DFT results

| crystal | symmetry | theory | net magnetic moment μ [μB/atom] |
|---|---|---|---|
| F$_{6}$Rb$_{3}$Ti | I4/mmm, tetragonal | GGA-PBEsol | 0.10 |
| Co$_{3}$Fe$_{3}$Ge$_{4}$Li | R3m, rhombohedral | GGA-PBE | 0.54 |